With HSE06, we obtain for Mg2Cd2Hg2S4TeSe (space group Cm) (2 + 2 superlattice) a mean distance from Cd to its 4 nearest neighbours of 2.610 Å and a mean distance from Hg to its 4 nearest neighbours of 2.621 Å.
With r2SCAN, we obtain for Cd3Hg3S4Se2 (space group P1) (2 + 2 superlattice) a mean distance from Cd to its 4 nearest neighbours of 2.589 Å.
Calculations on BeMgCdSSe2 (space group Pmm2, No. 25) (superlattice with a 1 + 1 repeat) with HSE06 yield a mean distance from Cd to its 4 nearest neighbours of 2.599 Å.